compound & system & functional & remark & O 1s core-level binding energy (CLBE, from the surface's pre-adsorption vacuum level, aligned to one measured peak) [eV] & O 1s CLS relative to the substrate component [eV] \\
\hline
dehydrated amorphous SiO$_{2}$ with strained, exposed Si sites and 1.4 free OH/nm² & surface O atom (bonded to 3 Si; 3.7 Å below the adsorbate-free surface's top heavy atom) beside reacted SiPh(OMe)3 (split into C8H11O2Si (on O) and CH3O (on Si)), θ = 0.69 nm⁻² & PBEsol ΔSCF on r2SCAN+rVV10 geometries & its lab check passed, but had no case like this; one small patch, and a learned potential made the glass; the surface is metastable, as it has a lower form; other products may be lower & 538.99 & 0.81 \\